Calculated properties

zinc-blende indium arsenide, Gd_In, neutral charge state by HSE => on-site IFC of Gd (isotropic) 9.2 eV/Å²